[HSE06 on r2SCAN geometries] amorphous In-Ga-Zn oxide (In:Ga:Zn = 1:2:1), In atom (neighbours O at 2.06, 2.11, 2.21, 2.22, 2.26 and 2.42 Å; nearest metal Ga at 3.09 Å; 4.48 Å from the defect) at an O vacancy (charge +1; the missing O was bonded to 1 In and 2 Ga; nearest metals Ga at 1.7 Å, In at 1.8 Å, Ga at 2.8 Å, Zn at 3.3 Å and Ga at 3.4 Å) (remark: a learned potential made the glass; this form is never the stable one in HSE06): s-like net spin within the atom's PAW radius = 0.001 electrons, spin-up minus spin-down p occupancy of the atom's PAW sphere = 0.000 electrons, d-projected spin population within the atomic PAW sphere = 0.000 electrons
[transition-state theory on r2SCAN+rVV10] a-SiO2 slab with 4.1 surface OH per nm², tricarbonyl(trimethylenemethane)ruthenium adsorbed on a full inhibitor layer of tris(dimethylamino)(methyl)silane (bound by SiMe(NMe2)3 + H* → SiC5H15N2* + C2H7N; 1.4 per nm²), less one molecule per cell,, 1.45 nm² surface unit cell (remark: not checked against measurements; one patch of a glass that a learned potential made; the slab has a lower form; with estimated vibrations): activation energy for molecular desorption from the Arrhenius equation at 250 °C = 0.69 eV, log10 of the pre-exponential factor for molecular desorption in s⁻¹ at 250 °C = 17.6, 150 °C rate constant for desorption as the intact molecule, as log10(k/s⁻¹) = 9.3, 250 °C rate constant for desorption as the intact molecule, as log10(k/s⁻¹) = 10.9, 350 °C rate constant for desorption as the intact molecule, as log10(k/s⁻¹) = 12.0
[r2SCAN+rVV10//rev-vdW-DF2] CH3NH2* on Co(0001) (remark: the same calculation in rev-vdW-DF2 missed its lab check on binding energies): harmonic-oscillator adsorption free energy at 10 Pa, 200 °C = 0.08 eV, harmonic-oscillator adsorption free energy at 10 Pa, 300 °C = 0.33 eV, harmonic-oscillator adsorption free energy at 10 Pa, 400 °C = 0.57 eV
[transition-state theory on rev-vdW-DF2//r2SCAN+rVV10] β-Si3N4(0001) facet functionalized with F at 6.0/nm² and NH at 6.0/nm², etch step (*N)SiF3 + CHF3(g) → *N(CHF2) + SiF4(g) (CHF3 breaking the last Si-N back bond; once the site has reacted with 2 HF), surface unit cell of 1.50 nm² (remark: r2SCAN+rVV10 missed its lab check on barriers; a lower path may exist): log10 of the gas-surface reaction rate per open site in s⁻¹ at 1 Torr and 25 °C, gas phase as the initial state = -47.4, log10 of the gas-surface reaction rate per open site in s⁻¹ at 1 Torr and 250 °C, gas phase as the initial state = -26.8, log10 of the gas-surface reaction rate per open site in s⁻¹ at 1 Torr and 600 °C, gas phase as the initial state = -15.5, log10 of the rate constant (s⁻¹) from the adsorbed state at 25 °C = -41.0, log10 of the rate constant (s⁻¹) from the adsorbed state at 250 °C = -18.7, log10 of the rate constant (s⁻¹) from the adsorbed state at 600 °C = -6.8
[r2SCAN] AlN (space group P63mc), wurtzite structure, under a constant hydrostatic tension of 2 GPa, in tension along [2-1-10], other stresses relaxed, stress and strain counted from the hydrostatic state (remark: on a k-mesh that may miss the band edges): computed energy gap E_g at tensile strain ε = 0% = 4.85 eV, computed energy gap E_g at tensile strain ε = 1% = 4.77 eV, computed energy gap E_g at tensile strain ε = 2.5% = 4.65 eV, computed energy gap E_g at tensile strain ε = 5% = 4.45 eV, computed energy gap E_g at tensile strain ε = 7.5% = 4.25 eV, computed energy gap E_g at tensile strain ε = 10% = 4.05 eV
[DD-r2SCAN] anatase titanium(IV) oxide (space group I41/amd), Al–F defect pair (Al_Ti–F_O), most stable configuration of each charge state (remark: not checked against measurements): P_min (q = 0), lowest principal value of the elastic dipole tensor P_ij (P > 0 for expansion) = -4.0 eV, intermediate principal elastic dipole component, charge 0 (sign convention: positive = expansive) = -3.2 eV, elastic dipole tensor, max. principal value (q = 0, > 0 for expansion) = -3.2 eV
[ωB97M-V//ωB97X-D3(BJ)] gaseous YCl2(C2H4), name: dichloro(ethylene)yttrium (remark: not checked against measurements): adiabatic ionization energy (AIE) = 6.56 eV
[rev-vdW-DF2] clean Si0.25Ge0.75(001)-2×1, band of the symmetric Si-H stretch of SiH2 bonded to two Si (one mode per cell) at the reacting site after the step Si2H6(g) → Si2H5* + H* (at the two atoms of one dimer (bare Si and bare Si)), 2.5 nm² supercell (remark: not checked against measurements; the product may have lower forms): I_IR per cell (E ⊥ surface) = 24 km/mol